[LAK on r²SCAN geometries] amorphous InZnO_x (In/Zn = 1/5), Zn atom (bonded to 4 O at 1.94 to 2.03 Å), undefected host, quenched structure no. 3 (remark: such values missed their lab check; a learned potential made the glass): C_Q(⁶⁷Zn) = 10.9 MHz
[LAK on r²SCAN geometries] amorphous GaZnO_x (Ga/Zn = 1/5), Zn atom (bonded to 4 O; 3.10 Å from the defect) at an O vacancy with one H 2.8 Å away (charge -1; as H on metal; the missing O was bonded to 1 Ga and 2 Zn; the metals nearest to the vacant site are Zn at 1.5 Å, Ga at 1.6 Å, Zn at 1.9 Å, Zn at 3.2 Å and Zn at 3.5 Å) (remark: such values missed their lab check; a learned potential made the glass; metals trap two of the electrons, and in HSE06 such forms are almost never as stable as charge +1): C_Q(⁶⁷Zn) = -17.9 MHz
[r²SCAN with semicore states] amorphous In-Ga-Zn-O (In:Ga:Zn = 1:3:2), Zn atom (bonded to 4 O at 1.92 to 2.11 Å), undefected host, quenched structure no. 6 (remark: such values missed their lab check; a learned potential made the glass): C_Q(⁶⁷Zn) = 19.8 MHz
[HSE06 on r²SCAN geometries] amorphous In-Ga-Zn-O (In:Ga:Zn = 1:3:6), Zn atom (bonded to 4 O; 3.65 Å from the defect) at interstitial H (charge -1; as H on metal; nearest metals Zn at 1.7 Å, Zn at 1.8 Å, Zn at 1.9 Å, Zn at 2.4 Å and Ga at 3.1 Å) (remark: such values missed their lab check; a learned potential made the glass; usually not the lowest form at this charge; includes a lasting rearrangement of the glass): C_Q(⁶⁷Zn) = 34.8 MHz
[LAK on r²SCAN geometries] amorphous Ga-Zn oxide (Ga:Zn = 1:1), Zn atom (bonded to 4 O; 3.81 Å from the defect) at interstitial H (charge +1; as a hydroxyl; nearest metals Zn at 2.5 Å, Ga at 2.5 Å, Zn at 2.5 Å, Zn at 2.6 Å and Ga at 2.8 Å) (remark: such values missed their lab check; a learned potential made the glass; includes a lasting rearrangement of the glass): C_Q(⁶⁷Zn) = 16.7 MHz
[HSE06 on r²SCAN geometries] amorphous In-Ga-Zn-O (In:Ga:Zn = 5:1:6), Zn atom (bonded to 4 O; 2.57 Å from the defect) at interstitial H (charge -1; as a hydroxyl; nearest metals Zn at 2.5 Å, Zn at 2.6 Å, Ga at 2.7 Å, In at 2.7 Å and In at 2.8 Å) (remark: such values missed their lab check; a learned potential made the glass; it may ionize in a larger cell; metals trap two of the electrons, and in HSE06 such forms are almost never as stable as charge +1; includes a lasting rearrangement of the glass): C_Q(⁶⁷Zn) = -16.7 MHz
[HSE06 on r²SCAN geometries] amorphous InZnO_x (In/Zn = 1/1), Zn atom (with a share of the trapped electrons; neighbours O at 1.95, 1.98 and 2.06 Å; nearest metal In at 2.75 Å; 2.77 Å from the defect) at interstitial H (charge -1; as a hydroxyl; nearest metals Zn at 2.4 Å, Zn at 2.5 Å, Zn at 2.8 Å, Zn at 2.8 Å and Zn at 2.8 Å) (remark: such values missed their lab check; a learned potential made the glass; it may ionize in a larger cell; metals trap two of the electrons, and in HSE06 such forms are almost never as stable as charge +1): C_Q(⁶⁷Zn) = 29.6 MHz, quadrupole asymmetry parameter η = 0.14
[LAK on r²SCAN geometries] amorphous Ga-Zn oxide (Ga:Zn = 1:2), Zn atom (bonded to 4 O; 3.97 Å from the defect) at interstitial H (charge -1; as a hydroxyl; nearest metals Zn at 2.4 Å, Zn at 2.5 Å, Ga at 2.6 Å, Zn at 2.7 Å and Ga at 3.2 Å) (remark: such values missed their lab check; a learned potential made the glass; the structure isn't a minimum in HSE06; metals trap two of the electrons, and in HSE06 such forms are almost never as stable as charge +1; includes a lasting rearrangement of the glass): C_Q(⁶⁷Zn) = 17.5 MHz
[DFT (r2SCAN)] amorphous In-Ga-Zn-O (In:Ga:Zn = 2:3:1), Zn atom (bonded to 4 O; 3.42 Å from the defect) at interstitial H (charge -1; as a hydroxyl; nearest metals Zn at 2.4 Å, In at 2.5 Å, In at 2.5 Å, Ga at 2.7 Å and Ga at 2.7 Å) (remark: such values missed their lab check; a learned potential made the glass; metals trap two of the electrons, and in HSE06 such forms are almost never as stable as charge +1; the sign means little, as η is near 1): C_Q(⁶⁷Zn) = -8.9 MHz, quadrupole asymmetry parameter η = 0.97
[HSE06 on r²SCAN geometries] amorphous GaZnO_x (Ga/Zn = 2/1), Zn atom (bonded to 4 O; 1.90 Å from the defect) at an O vacancy (charge +2; the missing O was bonded to 2 Ga and 1 Zn; nearest metals Zn at 1.9 Å, Ga at 1.9 Å, Ga at 3.0 Å, Zn at 3.3 Å and Ga at 3.5 Å) (remark: such values missed their lab check; a learned potential made the glass): C_Q(⁶⁷Zn) = 23.4 MHz
[DFT (r2SCAN)] amorphous In-Ga-Zn oxide (In:Ga:Zn = 3:1:2), Zn atom (bonded to 4 O and 1 H; to 6 O without the defect; 1.92 Å from the defect) at an O vacancy holding one H (charge -1; as H on metal; the missing O was bonded to 1 In and 3 Zn; nearest metals Zn at 1.7 Å, Zn at 1.9 Å, In at 2.0 Å, Zn at 2.1 Å and Zn at 3.3 Å) (remark: such values missed their lab check; a learned potential made the glass; it may ionize in a larger cell; metals trap two of the electrons, and in HSE06 such forms are almost never as stable as charge +1): C_Q(⁶⁷Zn) = 24.3 MHz, quadrupole asymmetry parameter η = 0.52
[HSE06 on r²SCAN geometries] amorphous In-Ga-Zn-O (In:Ga:Zn = 2:1:2), Zn atom (bonded to 4 O; 2.45 Å from the defect) at an O vacancy (charge +2; the missing O was bonded to 1 In and 3 Zn; nearest metals Zn at 1.9 Å, Zn at 2.4 Å, Zn at 2.4 Å, In at 2.6 Å and Zn at 3.1 Å) (remark: such values missed their lab check; a learned potential made the glass): C_Q(⁶⁷Zn) = -20.6 MHz
[HSE06 on r²SCAN geometries] amorphous InZnO_x (In/Zn = 1/3), Zn atom (neighbours O at 1.90, 1.98 and 1.98 Å; H at 1.67 Å; nearest metal Zn at 2.82 Å; 1.67 Å from the defect) at an O vacancy holding one H (charge +1; as H on metal; the missing O was bonded to 1 In and 3 Zn; nearest metals Zn at 1.8 Å, In at 2.1 Å, Zn at 2.5 Å, Zn at 2.6 Å and Zn at 2.9 Å) (remark: such values missed their lab check; a learned potential made the glass): C_Q(⁶⁷Zn) = -14.5 MHz, quadrupole asymmetry parameter η = 0.83
[HSE06 on r²SCAN geometries] amorphous InZnO_x (In/Zn = 1/2), Zn atom (bonded to 4 O; 3.93 Å from the defect) at an O vacancy with two H 4.1 and 4.2 Å away (charge 0; as two H on metals; the missing O was bonded to 4 In; the metals nearest to the vacant site are In at 2.3 Å, In at 2.6 Å, In at 2.6 Å, In at 2.8 Å and Zn at 3.0 Å) (remark: such values missed their lab check; a learned potential made the glass): C_Q(⁶⁷Zn) = 23.0 MHz
[HSE06 on r²SCAN geometries] amorphous In-Ga-Zn-O (In:Ga:Zn = 2:1:3), Zn atom (bonded to 4 O; 3.83 Å from the defect) at an O vacancy (charge +2; the missing O was bonded to 1 In, 1 Ga and 2 Zn; nearest metals Zn at 2.1 Å, Zn at 2.3 Å, In at 2.4 Å, Ga at 2.4 Å and Zn at 3.3 Å) (remark: such values missed their lab check; a learned potential made the glass): C_Q(⁶⁷Zn) = 22.3 MHz
[DFT (r2SCAN)] amorphous In-Ga-Zn-O (In:Ga:Zn = 3:1:1), Zn atom (bonded to 5 O; 2.32 Å from the defect) at interstitial H (charge -1; as a hydroxyl; nearest metals Zn at 2.3 Å, In at 2.4 Å, In at 2.5 Å, In at 3.0 Å and In at 3.2 Å) (remark: such values missed their lab check; a learned potential made the glass; it may ionize in a larger cell; metals trap two of the electrons, and in HSE06 such forms are almost never as stable as charge +1; the sign means little, as η is near 1): C_Q(⁶⁷Zn) = 16.7 MHz, quadrupole asymmetry parameter η = 0.96